[PBE] SrZnVO4 [I4mm]: density of states within about 0.2 eV of the Fermi energy = 0.501 states/eV per atom, spin polarisation in the vicinity of the Fermi level = 77.26 %, largest atomic spin magnetic moment = 0.510 Bohr magnetons
[PBE] ordered Ga1.5Al0.5O3 [Cm]: orientationally averaged effective hole mass (harmonic average) = 4.292 m_0
[rev-vdW-DF2] 2H-chromium diselenide, under biaxial strain of -1% in the (0001) plane: lowest zone-center optical phonon frequency (negative if imaginary) = 28.66 1/cm
[PBE] GeSi5N8 [Pm], -1.2% biaxial strain in the (001) plane: orientationally averaged effective hole mass (harmonic average) = 1.145 m_0, strain energy per atom = 4.504 meV per atom, mean in-plane stress σ_∥ (positive = tensile) = -5.377 GPa
[PBEsol] MnCo3PbSi3 [R3]: length of lattice vector a = 6.438 Å, lattice constant c = 8.418 Å, mass density = 8.626 g/cm^3, mean nearest-neighbour distance = 2.320 Å
[PBEsol] ordered W0.875Mo0.125 [P-4m2] (remark: doubtful): density of states within about 0.2 eV of the Fermi energy = 0.396 states/eV per atom
[WC] ordered AlTa0.5Nb0.5O4 [Cm], ε_biax = +1.5% in the (001) plane, all other strains zero: electron effective mass m* = 1.54 m_0
[GW (G0W0@PBE)] ordered Sr0.5Ca0.5F2 [R-3m]: calculated lowest direct bandgap = 10.48 eV
[r²SCAN] Cd3ZnTe4 [Cm]: electron effective mass m* = 0.10 m_0
[r²SCAN] TiPd5 [F-43m]: density of states within about 0.2 eV of the Fermi energy = 0.731 states/eV per atom
[revPBE] MoTa2VO8 [Cm], under biaxial strain of +1% in the (001) plane: density of states within about 0.4 eV of the Fermi energy = 0.302 states/eV per atom, spin polarisation in the vicinity of the Fermi level = -16.07 %, largest atomic spin magnetic moment = 1.958 Bohr magnetons
[PBEsol] Sc2AlN3 [Immm], +2.25% shear strain between [001] and [100]: mean nearest-neighbour distance = 2.099 Å, smallest first-neighbour distance of scandium = 2.140 Å, maximum first-shell Sc–neighbour separation r_max = 2.254 Å
[WC] Fe7Co6Ni [P2/m], under biaxial strain of +1% in the (001) plane: density of states within about 0.4 eV of the Fermi energy = 0.838 states/eV per atom, spin polarisation in the vicinity of the Fermi level = -62.53 %, largest atomic spin magnetic moment = 2.816 Bohr magnetons
[PBEsol] KInS2 [R-3m], under biaxial strain of -0.75% in the (0001) plane: length of lattice vector a = 3.848 Å, lattice constant c = 21.80 Å, mass density = 3.885 g/cm^3, mean nearest-neighbour distance = 2.764 Å, smallest first-neighbour distance of sulfur = 2.643 Å, maximum first-shell S–neighbour separation r_max = 2.643 Å [experiment: KInS2 (α-NaFeO2 type, R-3m): a = 3.875, c = 21.794 Å (normal conditions, quenched high-pressure phase)]
[r²SCAN] CoCuRh4O8 [F-43m]: largest atomic spin magnetic moment = 2.570 Bohr magnetons
[LDA] BaAl2ZrO6 [P21/m], under 6 GPa pressure (remark: doubtful): orientationally averaged effective hole mass (harmonic average) = 1.331 m_0
[r²SCAN] SFWO [Fm-3m]: formation energy = -2.69 eV/atom
[PBEsol] TiPBr, two-dimensional structure, +3% in-plane uniaxial strain perpendicular to the shortest lattice vector: work function φ = 5.43 eV
[HSE06@PBE] pyrite-type CdSe2, under biaxial strain of +1% in the (001) plane: calculated lowest direct bandgap = 1.568 eV
[rSCAN] titanium nickelide [P4/nmm], under 7.5 GPa pressure (remark: doubtful: it includes the strain energy of another functional's geometry): relative enthalpy ΔH vs. the P-6m2 polymorph = -252.1 meV per atom
[optB88-vdW] Co2Pt3PdNi2 [Pmm2]: density of states within about 0.2 eV of the Fermi energy = 1.463 states/eV per atom, spin polarisation in the vicinity of the Fermi level = -67.36 %, largest atomic spin magnetic moment = 1.871 Bohr magnetons
[PBE+D3(BJ)] ordered WS1.25Se0.75 [P3m1], under biaxial strain of -1.5% in the (0001) plane: V/N = 17.8 A^3/atom
[r²SCAN] cubic perovskite calcium titanium trioxide: calculated E_gap = 2.34 eV [experiment: CaTiO3 (Pnma): band gap 3.5 eV (powder)]
[LAK] scandium sesquioxide [R3m], under 4 GPa pressure (remark: doubtful: it includes the strain energy of another functional's geometry): relative enthalpy ΔH vs. the R-3c polymorph = 125.9 meV per atom
[PBE] Fe3PtNi3 [R3m]: V/N = 12.2 A^3/atom
[PBE0@PBE] ordered Ga0.5Al0.5N [Pmn21], under biaxial strain of +3% in the (100) plane: calculated E_gap = 4.30 eV
[PBE] HfSnSe4 [Cmmm]: V/N = 27.5 A^3/atom
[r2SCAN+D4] Cd3Se2Te [P63mc]: calculated E_gap = 0.60 eV
[HSE06] Sn3SiS8 [P-3m1], on the lattice of Sn3SiSe8: calculated E_gap = 1.40 eV
[MACE-MPA-0 (machine-learned potential)] YHfRu2 [P4/mmm], under biaxial strain of -2.4% in the (001) plane: strain energy per atom = 22.28 meV per atom, mean in-plane stress σ_∥ (positive = tensile) = -8.194 GPa
[PBE] α′-CoFe, ε_[111] = +3%, uniaxial: net magnetization = 2.28 Bohr magnetons per atom [experiment: unstrained CoFe (ordered CsCl type, Pm-3m): saturation moment per atom 2.5 μB (298 K, atomically ordered, approximate value)]
[r2SCAN+rVV10] AlAg [Cmmm]: density of states within about 0.2 eV of the Fermi energy = 0.243 states/eV per atom, ⟨v_F⟩ = 10.62 10⁵ m/s